Simulation summary

Q: What does r2SCAN give for cubic Sr-Ca-Ru compound Sr2Ca6Ru in Fm-3m, no. 225?
A: The plasma frequency ωp is 2.88 eV, the r.m.s. Fermi speed is 4.18 ×10⁵ m/s, the ρ0λ product is 26.0 ×10⁻¹⁶ Ω m² and the degree of spin polarization of the current is -23 %.

Q: What does r2SCAN+rVV10 shifted to the HSE06 gap give for P4S10 in P-1?
A: The index of refraction at 589 nm approximately perpendicular to the bc-plane is 2.43, the refractive index (589 nm, 32° from c) is 2.44 and the principal refractive index at 589 nm (34° from b) is 2.46.

Q: What does r2SCAN+rVV10 give for cubic Cs2GeCl6 in Fm-3m, no. 225?
A: The ∂Eg/∂p is -111 meV/GPa, the calculated band-gap deformation potential dE_g/d ln V is 1.72 eV, the calculated volume deformation potential of the minimum direct band gap is 1.72 eV and the incompressibility K is 15.4 GPa.

Q: What does r2SCAN+rVV10 give for Sc5Te4 in I4/m?
A: The DOS at the Fermi level (SOC included) is 0.69 per eV per atom.

Q: What does r2SCAN+rVV10 give for C28H20CoN8O12 in C2?
A: The CBM effective mass is 18.00 m0.

Task: estimate the r2SCAN result for tetragonal V2CrNiIr2Al2 in P-4m2, no. 115.
Answer: total magnetic moment per atom 0.13 μ_B/atom

Q: What does r2SCAN give for the 121Sb Mössbauer spectrum of Nb5Ge2Sb in I4/mcm?
A: The Sb Mössbauer shift δ (w.r.t. InSb) is 2.92 mm/s, the quadrupolar coupling constant at the Sb nucleus is -3.54 mm/s, the zz component of the Sb electric-field-gradient tensor in its principal axis system is 8.07 ×10²¹ V/m² and the Sb quadrupolar asymmetry parameter ηQ is 0.00.

Task: estimate the r2SCAN+rVV10 result for orthorhombic Ta4BTe8 in Pbam, no. 55.
Answer: compression modulus 29 GPa